Computed values

pristine Ir(111), surface Ir atom (bonded to 9 Ir, and to C of the adsorbate; 0.2 Å above the adsorbate-free surface's top heavy atom; one of 2 alike) beside reacted W(CO)6 (split into C4O4W (on Ir) and 2 × CO (on Ir)), surface coverage 0.98 nm⁻² by RPBE ΔSCF on r²SCAN+rVV10 geometries (remark: its lab check passed, but had no case like this; other products may be lower) -> Ir 4f7/2 core-level binding energy relative to EF (calibrated against one experimental peak) 60.97 eV, Ir 4f7/2 binding energy shift relative to the substrate peak 0.16 eV